monoclinic Zn2RhTi (#11) by DFT (r2SCAN) → EFG tensor eigenvalue Vzz for Ti 2.27 ×10²¹ V/m², Ti-site field-gradient asymmetry parameter 0.82, magnitude of CQ(Ti) 13.5 MHz, highest-frequency Ti NQR line 2.69 MHz, EFG tensor eigenvalue Vzz for Rh -4.18 ×10²¹ V/m², Rh-site field-gradient asymmetry parameter 0.46
triclinic C24H20I2N4O10 (#2) by r²SCAN+rVV10 → EFG tensor eigenvalue Vzz for I 109 ×10²¹ V/m², I-site field-gradient asymmetry parameter 0.09, magnitude of CQ(I) 1812 MHz, highest-frequency I NQR line 543 MHz
trigonal CaMg2P2O8 (#147) by DFT (r2SCAN) → EFG tensor eigenvalue Vzz for Ca -0.52 ×10²¹ V/m², Ca-site field-gradient asymmetry parameter 0.00, magnitude of CQ(Ca) 0.512 MHz, highest-frequency Ca NQR line 0.110 MHz, EFG tensor eigenvalue Vzz for Mg -1.19 ×10²¹ V/m², Mg-site field-gradient asymmetry parameter 0.00
monoclinic C16H14N8S2 (#14) by r²SCAN+rVV10 → EFG tensor eigenvalue Vzz for S -23.9 ×10²¹ V/m², S-site field-gradient asymmetry parameter 0.81, magnitude of CQ(S) 40.0 MHz, highest-frequency S NQR line 22.1 MHz
orthorhombic NpAuRbS3 (#63) by r²SCAN+rVV10 → EFG tensor eigenvalue Vzz for Rb 2.81 ×10²¹ V/m², Rb-site field-gradient asymmetry parameter 0.60, magnitude of CQ(Rb) 9.06 MHz, highest-frequency Rb NQR line 4.79 MHz
rhombohedral SnY2I2 (#166) by r²SCAN+rVV10 → EFG tensor eigenvalue Vzz for Y 0.44 ×10²¹ V/m², Y-site field-gradient asymmetry parameter 0.00, EFG tensor eigenvalue Vzz for Sn -0.33 ×10²¹ V/m², Sn-site field-gradient asymmetry parameter 0.00, EFG tensor eigenvalue Vzz for I -2.45 ×10²¹ V/m², I-site field-gradient asymmetry parameter 0.00
Ba3ScTi2O8 (P-3m1) by r²SCAN+U → EFG tensor eigenvalue Vzz for Sc -1.27 ×10²¹ V/m², Sc-site field-gradient asymmetry parameter 0.00, magnitude of CQ(Sc) 6.78 MHz, highest-frequency Sc NQR line 1.45 MHz, EFG tensor eigenvalue Vzz for Ti -4.32 ×10²¹ V/m², Ti-site field-gradient asymmetry parameter 0.00
SrMgAuSn2 (I-4m2) by DFT (r2SCAN) → EFG tensor eigenvalue Vzz for Sr 1.40 ×10²¹ V/m², Sr-site field-gradient asymmetry parameter 0.00, magnitude of CQ(Sr) 10.3 MHz, highest-frequency Sr NQR line 1.72 MHz, EFG tensor eigenvalue Vzz for Mg -0.95 ×10²¹ V/m², Mg-site field-gradient asymmetry parameter 0.00